Simulation summary

Within DFT (LDA), BaMgF2 (space group R-3m) is found to have a lowest optical phonon at the zone centre (negative if imaginary) of 78.27 cm⁻¹.